Calculated properties

Calculations on KRhTe2 (P-3m1) with optB86b-vdW yield a ΔHf of -0.62 eV atom⁻¹.

Calculations on ZrZnBi (I4/mmm) with PET-OMat-S (machine-learned potential) yield a ΔHf of -0.24 eV atom⁻¹.